Compound & Space group & Case & experiment & Theory & Remark & Result \\
\hline
tetragonal AuIn & P4/mmm, No. 123 & - & - & GGA-PBEsol & - & electronic density of states near the Fermi level (within about 0.2 eV) 0.274 states/eV per atom; avg. Fermi velocity v$_F$ 12.57 10⁵ m/s \\
rhombohedral InGaNSb & R3m, No. 160 & - & - & r²SCAN & - & electronic density of states near the Fermi level (within about 0.2 eV) 0.149 states/eV per atom \\
tetragonal ordered Al$_{0.5}$Ga$_{0.5}$As (110) & P4/mmm, No. 123 & 13.4 Å slab & - & SCAN & - & electronic density of states near the Fermi level (within about 0.2 eV) 0.550 states/eV per atom \\
vacancy-ordered double perovskite Rb$_2$WCl$_6$ (111) & Fm$\bar{3}$m, No. 225 & 22.7 Å slab & - & r2SCAN+rVV10 & - & electronic density of states near the Fermi level (within about 0.2 eV) 1.224 states/eV per atom \\
V2TaMoC4 & C2/m & (010) surface, 4.5 Å film & - & GGA-PBEsol & - & electronic density of states near the Fermi level (within about 0.2 eV) 0.694 states/eV per atom \\
monoclinic NbWS$_3$Se & Cm, No. 8 & atomically thin sheet, 2 layers thick & - & r2SCAN+D3(BJ) & - & electronic density of states near the Fermi level (within about 0.2 eV) 0.425 states/eV per atom \\
MnP-type NiSi (100) & Pnma, No. 62 & 15.3 Å slab & - & GGA-PBEsol & - & electronic density of states near the Fermi level (within about 0.2 eV) 0.401 states/eV per atom \\
orthorhombic HfWO$_4$ & Cmmm, No. 65 & - & - & DFT-LDA & - & electronic density of states near the Fermi level (within about 0.2 eV) 0.715 states/eV per atom \\
AgCuIn4 & I422 & (100) surface, 13.5 Å film & - & GGA-PBEsol & doubtful & electronic density of states near the Fermi level (within about 0.2 eV) 0.418 states/eV per atom \\
AuCu3-type LaSn$_3$ (111) & - & 5.5 Å slab & - & GGA-PBEsol & doubtful & electronic density of states near the Fermi level (within about 0.2 eV) 0.558 states/eV per atom \\
hexagonal MnSb & P6$_3$/mmc, No. 194 & - & ordered moment = 3.3 μB (NiAs type, powder, for Mn, 293 K, magnetic form factor extrapolated to zero scattering vector, neutron diffraction) & GGA-PBEsol & - & electronic density of states near the Fermi level (within about 0.2 eV) 0.725 states/eV per atom; avg. Fermi velocity v$_F$ 3.770 10⁵ m/s; spin polarization near E$_F$ -23.06 %; maximum local spin moment 3.033 Bohr magnetons \\
monoclinic PdNiGe$_2$ & P2$_1$/m, No. 11 & - & - & vdW-DF & - & electronic density of states near the Fermi level (within about 0.2 eV) 0.315 states/eV per atom \\
tetragonal Hf$_2$TaC$_3$ (001) & I4/mmm, No. 139 & 6.8 Å slab & - & GGA-PBE & - & electronic density of states near the Fermi level (within about 0.2 eV) 0.239 states/eV per atom \\
monoclinic TaMoSe$_2$S$_2$ & Cm, No. 8 & - & - & PBE+D3(BJ) & - & electronic density of states near the Fermi level (within about 0.2 eV) 0.503 states/eV per atom \\
monoclinic ordered Hf$_{0.5}$Ti$_{0.5}$SeTe & P2/m, No. 10 & atomically thin sheet, 2 layers thick & - & DFT-LDA & doubtful: the k-mesh, or the interpolation on it, may be too coarse & electronic density of states near the Fermi level (within about 0.2 eV) 0.282 states/eV per atom \\
monoclinic Ni$_3$Sn$_3$Bi & Cm, No. 8 & - & - & r2SCAN+rVV10 & - & electronic density of states near the Fermi level (within about 0.2 eV) 0.425 states/eV per atom \\
rhombohedral WSiC$_2$ (11$\bar{2}$0) & R3m, No. 160 & 4.7 Å slab & - & r²SCAN & - & electronic density of states near the Fermi level (within about 0.2 eV) 0.434 states/eV per atom \\
monoclinic HfNbS$_4$ & P2/m, No. 10 & atomically thin sheet, 2 layers thick & - & rev-vdW-DF2 & doubtful & electronic density of states near the Fermi level (within about 0.2 eV) 0.425 states/eV per atom \\
PdNiSi2 & Pmc21 & (010) surface, 5.9 Å film & - & GGA-PBE & - & electronic density of states near the Fermi level (within about 0.2 eV) 0.570 states/eV per atom \\
NbS2 & P63mc & sheet, 4 layers & - & GGA-PBEsol & - & electronic density of states near the Fermi level (within about 0.2 eV) 0.566 states/eV per atom \\
LaNi$_2$Si$_2$ & - & (100)-oriented slab, ≈8-Å-thick layer with the outermost La substituted by Sr, indices in the ordered crystal's lattice basis & - & GGA-PBE & doubtful & electronic density of states near the Fermi level (within about 0.2 eV) 0.621 states/eV per atom \\
Ga & Cmce & (001) surface, 13.4 Å film & - & GGA-PBEsol & doubtful & electronic density of states near the Fermi level (within about 0.2 eV) 0.218 states/eV per atom \\
tetragonal LaScSi (100) & I4/mmm, No. 139 & 6.5 Å slab & - & GGA-PBE & - & electronic density of states near the Fermi level (within about 0.2 eV) 1.571 states/eV per atom \\
hexagonal CrMo$_3$C$_2$N$_2$ (11$\bar{2}$0) & P$\bar{6}$m2, No. 187 & 7.1 Å slab & - & r²SCAN & doubtful & electronic density of states near the Fermi level (within about 0.2 eV) 0.551 states/eV per atom \\